DFT results

Formula & Symmetry & Method & Result \\
\hline
CdAuSeCl & C2/m & r2SCAN+rVV10 & theoretical band gap 1.02 eV \\
Cl6Li2Pb & No. 146 & r2SCAN+rVV10 & volume 22.6 Å³ per atom \\